Calculated properties

compound	symmetry	system	functional	result
Sn3Ge6Si	No. 160	ε_biax = +0.5% in the (0001) plane	MACE-MPA-0 (machine-learned potential)	average volume per atom 26.6 Å^3/atom
Pt5InPb	P4/mmm	-	r2SCAN meta-GGA	DOS near E_F (about ±0.2 eV) 0.425 states/eV per atom